{"compound": "CH3NC(CH3)NC(a) → CH3CNCH3(a) + CN(a), NiAl(110), Al/Ni termination", "method": "rev-vdW-DF2", "remark": "this method missed its lab check", "activation energy from the adsorbed reactant [eV]": 0.74}
{"compound": "NH3(ads) → NH2(ads) + H(ads) on Mo(110) at a C6H6 precoverage of 1.7 nm⁻²", "system": "surface cell area 1.75 nm²", "method": "rev-vdW-DF2", "remark": "this method missed its lab check on clean surfaces' barriers", "activation energy from the adsorbed reactant [eV]": 0.65, "reverse barrier height, Eb,rev, from products at infinite separation on the surface [eV]": 1.67}
{"compound": "SiClI2* → SiI2* + Cl* on the Si-terminated CoSi2(111) surface", "method": "r²SCAN+rVV10//rev-vdW-DF2", "remark": "the same calculation in rev-vdW-DF2 missed its lab check", "activation energy from the adsorbed reactant [eV]": 0.28}
{"compound": "CH2CH* dissociation into C2H2* and H* on the Si-terminated C49-TiSi2(021) surface (a < c < b)", "method": "rev-vdW-DF2", "remark": "this method missed its lab check", "activation energy from the adsorbed reactant [eV]": 0.74}